DFT results

With r2SCAN meta-GGA, we obtain for Bi₂La₅Sn₂ (space group Cmce) a density of 7.23 g/cm³, an energy above competing phases of 2 meV/atom, a cohesive energy of 4.48 eV/atom and a states at Fermi level of 0.70 per eV per atom. With r2SCAN meta-GGA, we obtain for MoRh₃ (space group Pm3̄m) a density of 11.96 g/cm³, a cohesive energy of 5.68 eV/atom and a states at Fermi level of 0.91 per eV per atom. Calculations on GaSnY₂ (space group Amm2) with r2SCAN+rVV10 yield a density of 5.98 g/cm³, an energy above competing phases of 11 meV/atom, a cohesive energy of 4.65 eV/atom and a states at Fermi level of 0.64 per eV per atom. With HSE06 hybrid DFT, we obtain for La₈MoO₃₂V₇ (space group P1) a density of 5.13 g/cm³ and an energy above competing phases of 36 meV/atom. With r2SCAN+rVV10, we obtain for AgErS₂ (space group I4₁md) a density of 6.67 g/cm³ and an energy above competing phases of 15 meV/atom. With r2SCAN+U, we obtain for Bi₃O₃₂V₁₆ (space group P1) a density of 5.57 g/cm³ and an energy above competing phases of 13 meV/atom. Calculations on NTiY₂ (space group Immm) (non-spin-polarized) with r2SCAN meta-GGA yield a density of 4.73 g/cm³, a cohesive energy of 5.37 eV/atom and a states at Fermi level of 0.672 per eV per atom. Calculations on Sc3Mg4Al (space group Immm) with r2SCAN meta-GGA yield a density of 2.45 g/cm³, an energy above competing phases of 29 meV/atom, a cohesive energy of 2.95 eV/atom and a states at Fermi level of 0.68 per eV per atom. Calculations on CdFe₄NiO₈ (space group R3m) with r2SCAN+U yield a density of 5.53 g/cm³ and an energy above competing phases of 45 meV/atom. Measurements on Cd0.5Ni0.5Fe2O4 (alloy, spinel, Fd-3m) find a density of 5.63 g/cm³ (ceramic, 298 K, X-ray density, X-ray diffraction). With r2SCAN meta-GGA, we obtain for PbTi₈ (space group I4/mmm) a density of 6.05 g/cm³, an energy above competing phases of 32 meV/atom, a cohesive energy of 4.51 eV/atom and a states at Fermi level of 1.05 per eV per atom. With r2SCAN meta-GGA, we obtain for Cu₆GeZn₂ (space group P1̄) a density of 8.76 g/cm³, an energy above competing phases of 44 meV/atom, a cohesive energy of 3.38 eV/atom and a states at Fermi level of 0.26 per eV per atom. Calculations on Mo₃NZn₂ (space group P4₁32) with r2SCAN meta-GGA yield a density of 9.25 g/cm³, an energy above competing phases of 32 meV/atom, a cohesive energy of 4.30 eV/atom and a states at Fermi level of 0.54 per eV per atom. With DFT (PBEsol), we obtain for Hf₅NiSb₃ (space group P6₃/mcm) a density of 12.45 g/cm³, an energy above competing phases of -10 meV/atom and a states at Fermi level of 0.62 per eV per atom. With r2SCAN+D4, we obtain for NbSe₂Ta₃ (space group P4mm) a density of 11.52 g/cm³, an energy above competing phases of 9 meV/atom and a states at Fermi level of 0.60 per eV per atom. With r2SCAN+rVV10, we obtain for Pr3CuSi3 (space group Imm2) a density of 5.91 g/cm³, an energy above competing phases of 11 meV/atom and a states at Fermi level of 0.47 per eV per atom. Calculations on Cu₆In₆Na (space group Immm) with r2SCAN meta-GGA yield a density of 8.03 g/cm³, an energy above competing phases of 20 meV/atom, a cohesive energy of 3.06 eV/atom and a states at Fermi level of 0.36 per eV per atom.